Computed values

HfZrSnC (P63mc, no. 186) / r2SCAN / e-ph resistivity at 300 K (I ∥ ab) 14.20 μΩ cm / phonon-induced electrical resistivity in the c direction at 300 K 29.02 μΩ cm / e-ph coupling constant 0.362 / electron mean free path λ (300 K) 9.047 nm